Q: What does HSE06 give for tetragonal La2MgSiO6 [I4/m] ((001)-plane biaxial strain: +2.4%, cell clamped out of plane)?
A: The calculated E_gap is 5.08 eV.